DFT results

formula  space group  case  theory  result
Ag(OH)F  P2_12_12_1, orthorhombic  -  DFT (r2SCAN)  H-site V_zz 2.74 ×10²¹ V/m²; EFG asymmetry (H) 0.06; H quadrupolar coupling constant C_Q (absolute value) 0.189 MHz; highest pure quadrupole resonance frequency of hydrogen 0.145 MHz; F-site V_zz 8.33 ×10²¹ V/m²; EFG asymmetry (F) 0.39
BaAgZn  P6_3/mmc, hexagonal  -  DFT (r2SCAN)  K_0 34 GPa
alpha-thorium(IV) chloride  -  -  r²SCAN+rVV10 shifted to the HSE06 gap  ordinary-ray index of refraction at a wavelength of 589 nm 1.94; RI at 589 nm (along c) 2.00
Y2Rh5Ge2Bi  P4/mbm  -  DFT (r2SCAN)  real part of the relative permittivity at 633 nm 2.7; ε″(633 nm) 15
ScIBr  P2_1/m, monoclinic  -  r²SCAN+rVV10  m_e* 2.40 mₑ
Cu3Au4Ga2  C2/m  -  DFT (r2SCAN)  maximum ρλ over the transport axes 10.9 ×10⁻¹⁶ Ω m²
La3PSe2  C2/m, monoclinic  -  r²SCAN+rVV10  average QTAIM charge of La 1.60 e; average QTAIM charge of P -1.90 e; average QTAIM charge of Se -1.45 e
AuNb2S4  P3m1, trigonal  -  r²SCAN+rVV10  reflectivity for light of wavelength 450 nm 40 %; reflectivity for light of wavelength 550 nm 37 %; reflectivity for light of wavelength 633 nm 33 %; reflectivity for light of wavelength 650 nm 32 %
Sr8Mg2Ag  C2/m, monoclinic  -  DFT (r2SCAN)  calculated band gap E_g 0.00 eV
Rh6AuIn5  Cmmm, orthorhombic  -  DFT (r2SCAN)  imaginary part of the interband dielectric function at 3 eV 10; imaginary part of the interband dielectric function at 5 eV 8.0
K3Cu2HP4O14  P-1, triclinic  -  r²SCAN+U  K 3p PDOS per atom integrated over occupied states 6.0; centroid of the occupied K 3p PDOS (E_VBM = 0) -11.06 eV; Cu 3d PDOS per atom integrated over occupied states 9.2; centroid of the occupied Cu 3d PDOS (E_VBM = 0) -2.96 eV; H 1s PDOS per atom integrated over occupied states 0.4; centroid of the occupied H 1s PDOS (E_VBM = 0) -7.86 eV
Ra2ZrSe4  I4/mmm  -  r²SCAN+rVV10  m_e* in the ab plane 0.17 mₑ
Nb3P  I-4, tetragonal  -  DFT (r2SCAN)  imaginary part of the interband dielectric function at 0.5 eV 105; imaginary part of the interband dielectric function at 0.75 eV 75; imaginary part of the interband dielectric function at 1 eV 54; imaginary part of the interband dielectric function at 1.25 eV 42; imaginary part of the interband dielectric function at 1.5 eV 38; imaginary part of the interband dielectric function at 2 eV 28
Tb2MnGa6  Fm-3m, cubic  -  DFT (r2SCAN)  electronic DOS at the Fermi energy 0.24 per eV per atom
Y2AuSi3  Fmmm, orthorhombic  -  DFT (r2SCAN)  single-crystal elastic constant C44 63.0 GPa; single-crystal elastic constant C55 75.2 GPa; single-crystal elastic constant C66 58.3 GPa
Fr2NaHgF6  Fm-3m, cubic  -  DFT (r2SCAN)  Hg-5d N(E_F) per eV per Hg atom 1.87; F-2p N(E_F) per eV per F atom 0.77
AuGaS2  I-42d  -  DFT (r2SCAN)  calculated direct gap E_g,dir with spin-orbit coupling included 0.24 eV
La2Zn7Sn  P-4m2, tetragonal  -  DFT (r2SCAN)  imaginary part of the interband dielectric function at 3 eV 13; imaginary part of the interband dielectric function at 5 eV 7.5
NiPdPtSn  P4/nmm, tetragonal  -  DFT (r2SCAN)  bare intraband plasma frequency ħω_p 4.98 eV; unscreened plasma energy (minimum over polarisation directions) 4.49 eV; position of the lowest plasmon resonance 14.62 eV; localized surface plasmon resonance quality factor −ε_1/ε_2 at 633 nm 0.29; solar absorptance α_s (opaque) 38 %; visible light transmittance of a 10 nm film 28 %
Ti5PdPt4  P4/mmm  -  DFT (r2SCAN)  density of states at the Fermi energy including spin-orbit interaction 0.63 per eV per atom
Cu2CoSiO5  C2/m, monoclinic  -  hybrid DFT (HSE06)  max abs(m) in Co atomic spheres 2.62 μB; max abs(m) in Cu atomic spheres 0.74 μB; max abs(m) in O atomic spheres 0.13 μB
stringhamite (CaCuSiO4·H2O)  -  -  DFT (r2SCAN)  single-crystal elastic constant C46 -0.9 GPa
FeRu2(CO)6Cl6·3H2O  P-1, triclinic  Mössbauer hyperfine parameters of 99Ru  r²SCAN+rVV10  site-averaged isomer shift δ_IS (rel. to Ru metal) -0.09 mm/s
WMoCr2  P4/mmm, tetragonal  -  DFT (r2SCAN)  shear modulus 132 GPa; Young's modulus 340 GPa; Poisson coefficient 0.28; mass density 11.7 g/cc; bulk modulus of elasticity 262 GPa; universal anisotropy index A^U 0.28
Hg2CdBr6  C2/m, monoclinic  -  r²SCAN+rVV10  energy above the ground-state hull 32 meV/atom; energy of cohesion 1.98 eV/atom; mass density 5.90 g/cc; formation energy with SOC -0.674 eV/atom
SrIrAl9  P6_3/mmc, hexagonal  -  DFT (r2SCAN)  single-crystal elastic constant C11 98.6 GPa; single-crystal elastic constant C12 61.0 GPa; single-crystal elastic constant C13 63.5 GPa; single-crystal elastic constant C33 187 GPa; single-crystal elastic constant C44 54.1 GPa
Mn2Co21B6  Fm-3m, cubic  -  DFT (r2SCAN)  saturation magnetisation μ_0M_s 1.50 T; DOS spin polarization at E_F -49 %
La5N4F  Immm, orthorhombic  -  DFT (r2SCAN)  imaginary part of the interband dielectric function at 3 eV 3.4; imaginary part of the interband dielectric function at 5 eV 6.0
HfTi3N4  Pm-3m, cubic  -  DFT (r2SCAN)  electronic DOS at the Fermi energy 0.41 per eV per atom
Sc4AuZnGa2  R-3m, rhombohedral  -  DFT (r2SCAN)  Sc-3d N(E_F) per eV per Sc atom 0.90; Au-5d N(E_F) per eV per Au atom 0.15; Zn-3d N(E_F) per eV per Zn atom 0.010; Ga-4s N(E_F) per eV per Ga atom 0.030; Ga-4p N(E_F) per eV per Ga atom 0.12
Ce2SnO2  I4/mmm  -  DFT (r2SCAN)  energy width ΔE of the hyperbolic window 0.00 eV; average interband ε₂ between 800 and 2500 nm 24
Rb3ThPu2Te6  C2/m  -  r²SCAN+rVV10  average QTAIM charge of Rb 0.78 e; average QTAIM charge of Th 2.06 e; average QTAIM charge of Pu 1.52 e; average QTAIM charge of Te -1.24 e